DFT results

the gas-phase dissociative electron attachment e⁻ + TaCl4(OMe) → TaCl4⁻ + OCH3 was studied in PBE0-D3(BJ)//ωB97X-D3(BJ) (remark: not checked against measurements; a ground state's spin is unsure), where its thermodynamic threshold energy at 0 K equals 2.13 eV. the reaction WSF4(g) + e⁻ → WSF3(g) + F⁻(g) was studied in CCSD(T)//ωB97X-D3(BJ) (remark: not checked against measurements), where its thermodynamic threshold energy at 0 K equals 2.06 eV. the gas-phase dissociative electron attachment e⁻ + InMe2(nPr) → InMe2 + nPr⁻ was studied in CCSD(T)//ωB97X-D3(BJ) (remark: not checked against measurements), where its thermodynamic threshold energy at 0 K equals 2.60 eV. the reaction GaCl(NH2)2(g) + e⁻ → Ga(NH2)2(g) + Cl⁻(g) was studied in r2SCAN-D4//ωB97X-D3(BJ) (remark: not checked against measurements), where its thermodynamic threshold energy at 0 K equals 0.93 eV. the gas-phase reaction e + SiHF2Cl → SiHFCl + F⁺ + 2e was studied in r2SCAN-D4//ωB97X-D3(BJ) (remark: not checked against measurements), where its thermodynamic threshold energy at 0 K equals 24.18 eV. the gas-phase dissociative electron attachment e⁻ + SiCl2(NMe2) → SiCl2 + NMe2⁻ was studied in CCSD(T)//ωB97X-D3(BJ) (remark: not checked against measurements), where its thermodynamic threshold energy at 0 K equals 1.77 eV. the gas-phase dissociative electron attachment e⁻ + SiMe2Cl2 → SiMe2Cl⁻ + Cl was studied in CCSD(T)//ωB97X-D3(BJ) (remark: not checked against measurements), where its thermodynamic threshold energy at 0 K equals 3.37 eV. the gas-phase dissociative electron attachment e⁻ + MnCp(OH) → Mn(OH)⁻ + Cp was studied in ωB97M-V//ωB97X-D3(BJ) (remark: not checked against measurements), where its thermodynamic threshold energy at 0 K equals 2.24 eV. Within B2GP-PLYP-D3(BJ)//ωB97X-D3(BJ), the gas-phase dissociative ionization e⁻ + AlH3(SMe2) → AlH2(SMe2)⁺ + H + 2 e⁻ (remark: not checked against measurements) is found to have a thermodynamic threshold energy at 0 K of 9.01 eV. the gas-phase reaction e + SnF(NH2)3 → Sn(NH2)3 + F⁺ + 2e was studied in ωB97M-V//ωB97X-D3(BJ) (remark: not checked against measurements), where its thermodynamic threshold energy at 0 K equals 22.46 eV. Within PBE0-D3(BJ)//ωB97X-D3(BJ), the gas-phase dissociative electron attachment e⁻ + CHI2 → CI2 + H⁻ (remark: not checked against measurements) is found to have a thermodynamic threshold energy at 0 K of 3.36 eV. the gas-phase ion-pair formation e⁻ + GeMeCl → GeMe⁺ + Cl⁻ + e⁻ was studied in B2GP-PLYP-D3(BJ)//ωB97X-D3(BJ) (remark: not checked against measurements), where its thermodynamic threshold energy at 0 K equals 7.58 eV. the gas-phase dissociative electron attachment e⁻ + B(CH2Ph)Cl2 → BCl2⁻ + CH2Ph was studied in ωB97M-V//ωB97X-D3(BJ) (remark: not checked against measurements), where its thermodynamic threshold energy at 0 K equals 2.61 eV. the electron-induced heterolytic cleavage GaH(OH) → Ga(OH)⁺ + H⁻ in the gas phase was studied in PBE0-D3(BJ)//ωB97X-D3(BJ) (remark: not checked against measurements), where its thermodynamic threshold energy at 0 K equals 9.97 eV. Within PBE0-D3(BJ)//ωB97X-D3(BJ), H-atom loss on electron ionization of gaseous HCNH (products: HCN⁺ + H + 2 e⁻) (parent molecule: iminomethyl radical) (remark: not checked against measurements) is found to have a thermodynamic threshold energy at 0 K of 14.36 eV. the gas-phase dissociative ionization e⁻ + Rh(iPr-amd) → Rh⁺ + iPr-amd + 2 e⁻ (iPr-amd: N,N'-diisopropylacetamidinato) was studied in r2SCAN-D4//ωB97X-D3(BJ) (remark: not checked against measurements; a ground state's spin is unsure; an atom's spin-orbit lowering may be too small), where its thermodynamic threshold energy at 0 K equals 10.69 eV.